{"formula": "In6La11Si4", "sg": "I4/mmm", "xc": "DFT (r2SCAN)", "N(EF) [per eV per atom]": 0.66}
{"formula": "Al3Ca2Si", "sg": "R-3m", "xc": "DFT (r2SCAN)", "N(EF) [per eV per atom]": 0.38}
{"formula": "Cu4Yb2As3", "sg": "P-62m", "xc": "DFT (r2SCAN)", "N(EF) [per eV per atom]": 0.45}
{"formula": "Pd5MgSb", "sg": "P4/mmm", "xc": "DFT (r2SCAN)", "N(EF) [per eV per atom]": 0.25}